Simulation summary

| Formula | Symmetry | Theory | Density of states within about 0.2 eV of the Fermi level [states/eV per atom] | Mean Fermi velocity [10⁵ m/s] |
|---|---|---|---|---|
| LaCuGe | P6̄m2, No. 187 | DFT-r2SCAN | 0.548 | 2.507 |